SiMe2(NMe2)2 adsorbed on bare Co(0001), associative (non-dissociative) adsorption at 1.19 nm⁻²
functional: r2SCAN+rVV10
E_def,surf: 0.34 eV
ΔE_def of the adsorbate: 0.64 eV
adsorbate-slab interaction energy, excluding deformation energies: -2.37 eV
E_ads,nl (nonlocal dispersion part of the adsorption energy): -0.92 eV

ZrO2:Ba (Pca2₁, 3.12% cation-site substitution, 1.56% of O sites vacant for charge balance), lattice-matched to the polar phase's (001) plane under +3% biaxial strain, own minimum-energy orientation, cation disorder from a single Zr31BaO63 SQS
functional: HSE06 on r2SCAN+rVV10 geometries
remark: not checked against measurements
theoretical band gap (counting any defect levels): 5.30 eV

dissociation of adsorbed SiClI into adsorbed SiCl and I on the Co/Si-terminated CoSi(100) surface
functional: rev-vdW-DF2
Si-I bond length in the transition state (breaking bond): 3.41 Å
absolute value of the transition-state imaginary frequency, frozen slab: 30 cm⁻¹
Bader charge on the adsorbate in the transition state (net): -0.30 e
E_ZPE(TS) − E_ZPE(IS): -0.01 eV

dissociation of adsorbed H2 into 2 H adatoms on Rh(111) at a Cp coverage of 1.3 nm⁻², surface cell area 1.57 nm²
functional: rev-vdW-DF2
r‡(H–H), breaking bond: 1.10 Å
absolute value of the transition-state imaginary frequency, frozen slab: 549 cm⁻¹
Bader charge on the adsorbate in the transition state (net): -0.02 e

NEt3 adsorbed on amorphous Si3N4 with 4.3 NH2 and 4.3 NH per nm², associative (non-dissociative) adsorption at 0.86 nm⁻²
functional: rev-vdW-DF2//r2SCAN+rVV10
remark: not checked against measurements; one small patch, and a learned potential made the glass; the surface is metastable, as it has a lower form
adsorption energy E_ads (negative = exothermic): -0.61 eV

amorphous mixed oxide of indium, gallium and zinc in the atomic proportions 2:1:2, O atom (bonded to 3 In and 1 Ga; 3.02 Å from the defect) at an O vacancy (charge 0; the missing O was bonded to 1 In, 1 Ga and 1 Zn; nearest metals Ga at 1.6 Å, Zn at 1.6 Å, In at 2.0 Å, In at 3.5 Å and Ga at 3.6 Å)
functional: HSE06 on r2SCAN geometries
remark: such values missed their lab check; a learned potential made the glass
electric quadrupole coupling constant C_Q of the O-17 nucleus: 2.36 MHz

low-cristobalite SiO2 (101) facet terminated by single silanols at 4.9/nm², N atom (in C4H14HfN3; bonded to 2 C and Hf; one of 2 alike) of the adsorbed product of the step O-Hf(C5H5)(NMe2)2* + NH3 → O-Hf(NH2)(NMe2)2* + CpH (earlier: HfCp(NMe2)3 binds at O-H and loses NMe2 as HNMe2), adsorbate coverage of 0.61 per nm²
functional: PBEsol ΔSCF on r2SCAN+rVV10 geometries
remark: not checked against measurements; the product may have lower forms
ΔBE(N 1s) vs. N bonded to 2 C and 1 Hf in HfCp(NMe2)3(g): 0.03 eV

gas-phase dissociative electron attachment e⁻ + WF5(NHtBu) → WF4(NHtBu) + F⁻
functional: B2GP-PLYP-D3(BJ)//ωB97X-D3(BJ)
remark: not checked against measurements
thermochemical threshold E_th(0 K): 1.06 eV

Sc-doped wurtzite AlN with Sc on 16.7% of cation sites, fully relaxed, single Al40Sc8N48 SQS
functional: r2SCAN+rVV10
effective coordination number of Al: 4.0
average bond distance of Al to its bonded neighbors: 1.898 Å
effective coordination number of Sc: 4.0
average bond distance of Sc to its bonded neighbors: 2.063 Å
effective coordination number of N: 3.9
average bond distance of N to its bonded neighbors: 1.915 Å

acid-base equilibrium BiF2(H2O)5⁺ = BiF2(OH)(H2O)2⁰ + 2 H2O + H⁺ in aqueous medium
functional: ωB97M-V/SMD//B3LYP-D4 with no outer waters and a literature proton hydration energy
remark: this method missed its lab check; the method's mean absolute error on like measurements is 4.1 log units
ionisation constant pKa at 25 °C: -1.3
standard Gibbs free energy of reaction at 25 °C: -7.7 kJ mol⁻¹

clean molybdenum (110) surface, inhibitor layer of pentanenitrile (bound by BuCN → C5H8N* + ½ H2), 1.54 nm² supercell, coverage of 0.7 molecules/nm²
functional: r2SCAN+rVV10
covered area fraction (van der Waals spheres): 0.22
largest gap diameter: 8.3 Å
mean height of the topmost atoms of the molecules above the surface: 4.0 Å

alpha-beryllia, substitutional carbon impurity at the beryllium site, q = +2, defect density 1×10²⁰ cm⁻³, without phonon-carrier scattering
functional: HSE06 (partly with r2SCAN force constants) + T-matrix and Boltzmann transport
remark: the same calculation in r2SCAN missed its lab check on dopants that give free carriers; the defect's scattering is probably a little low
⟨τ_ph-def⁻¹⟩ at 3 THz: 0.21 ns⁻¹
⟨τ_ph-def⁻¹⟩ at 4 THz: 0.79 ns⁻¹
⟨τ_ph-def⁻¹⟩ at 6 THz: 6.4 ns⁻¹
⟨τ_ph-def⁻¹⟩ at 8 THz: 37 ns⁻¹
⟨τ_ph-def⁻¹⟩ at 12 THz: 170 ns⁻¹
⟨τ_ph-def⁻¹⟩ at 16 THz: 210 ns⁻¹

gaseous HfCpBr, name: bromo(cyclopentadienyl)hafnium
functional: binary-encounter-Bethe (BEB) theory on Hartree-Fock orbitals with an ωB97M-V threshold
remark: not checked against measurements; Hartree-Fock's electronic state may differ from DFT's; a ground state's spin is unsure; spin-contaminated
total electron ionization cross section at 50 eV: 19.3 Å²
total electron ionization cross section at 70 eV: 19.8 Å²
total electron ionization cross section at 100 eV: 18.8 Å²
total electron ionization cross section at 200 eV: 14.5 Å²
total electron ionization cross section at 500 eV: 8.31 Å²
total electron ionization cross section at 1000 eV: 5.00 Å²

breakdown of CCHC already adsorbed on iridium (111) into CHC* and adsorbed C
functional: RPBE//rev-vdW-DF2
remark: not checked against measurements
Δ_rE for separately adsorbed species: 0.14 eV

a-InGaZnO4 (6.9 OH/nm²), C atom (in a molecule with no bond to the surface; bonded to 3 C and Ru; one of 2 alike) of intact adsorbed Ru(EtCp)2, adsorbate coverage of 0.86 per nm²
functional: r2SCAN ΔSCF on r2SCAN+rVV10 geometries
remark: not checked against measurements; one small patch, and a learned potential made the glass; the surface is metastable, as it has a lower form
core-level C 1s binding-energy shift (relative to C bonded to 3 C and Ru in gaseous Ru(EtCp)2): -0.41 eV
initial-state part of the C 1s shift (relative to C bonded to 3 C and Ru in gaseous Ru(EtCp)2): 0.37 eV
final-state (screening) part of the C 1s shift (relative to C bonded to 3 C and Ru in gaseous Ru(EtCp)2): -0.78 eV

adsorbate-free Ru(0001), surface Ru atom (bonded to H and 9 Ru, and to C of the adsorbate; 0.1 Å above the adsorbate-free surface's top heavy atom) beside intact adsorbed HfCp2Cl2, adsorbate coverage of 0.99 per nm²
functional: PBEsol ΔSCF on r2SCAN+rVV10 geometries
remark: its lab check passed, but had no case like this; at best metastable, as a reacted form is lower
Ru 3d5/2 binding energy (referenced to the Fermi level, calibrated to one measured line): 279.78 eV
ΔE_B(Ru 3d5/2) relative to the substrate line: -0.21 eV